| Crystal | Space group | Method | Energy above the lowest-energy combination of other phases [meV per atom] |
|---|---|---|---|
| SrC6F | P63/mmc, #194 | r²SCAN | 19 |
| MnPdO4 | P21212, #18 | r2SCAN+U | 35 |